{"compound": "Pd15InBi4", "space_group": "P4/mmm", "system": "interstitial Cu", "method": "r²SCAN", "remark": "with the framework broken", "binding energy of one added Cu atom [eV]": -0.78}
{"compound": "hafnium oxide (HfO2)", "space_group": "Pca2_1", "system": "Cu_{i}", "method": "r²SCAN", "binding energy of one added Cu atom [eV]": -5.47, "volume that one added Cu atom takes up [Å³]": 9.8, "change of the cell's net moment with one Cu atom added [μB]": 1}
{"compound": "Mg4Te3S", "space_group": "Pmm2", "system": "interstitial Cu", "method": "r2SCAN+rVV10", "remark": "may include the filling of a band", "binding energy of one added Cu atom [eV]": -2.56}
{"compound": "Ba4HfO6", "space_group": "R-3c", "system": "interstitial Cu", "method": "r²SCAN", "binding energy of one added Cu atom [eV]": -3.18, "volume that one added Cu atom takes up [Å³]": 19.1, "change of the cell's net moment with one Cu atom added [μB]": 1}
{"compound": "nickel platinum silicide (NiPt3Si4)", "space_group": "P2_1/m", "system": "Cu_{i}", "method": "r²SCAN", "remark": "with one Ni atom pushed out of its site, with the framework broken", "binding energy of one added Cu atom [eV]": -1.42}
{"compound": "hafnium niobium oxide (HfNbO4)", "space_group": "I4_1md", "system": "Cu_{i}", "method": "r²SCAN", "remark": "may include the filling of a band", "binding energy of one added Cu atom [eV]": -3.08}
{"compound": "ordered Cd0.25Zn0.75Se", "space_group": "P-43m", "system": "Cu_{i}", "method": "r²SCAN", "remark": "may include the filling of a band", "binding energy of one added Cu atom [eV]": -2.49}